r²SCAN predicts that the (210) surface of NiAsSe (P213) (ending in Se (out of AsSe) over half a plane of Ni, As (out of AsSe) and Ni) has a specific surface energy of 0.81 J m-2.
r²SCAN+U predicts that a (010) slab of orthorhombic Cr1 Ni1 O4 (#63) (terminated by 2 O over Cr) has a specific surface energy of 0.73 J m-2.
r²SCAN+rVV10 gives a (110) slab of orthorhombic Ag2 Hg1 Se4 Sn1 (#31) (terminated by HgSe over AgSe) a specific surface energy of 0.29 J m-2.
r²SCAN gives a (010) slab of perovskite LaTmO₃ (terminated by a half-occupied layer of LaO over O) a specific surface energy of 1.72 J m-2.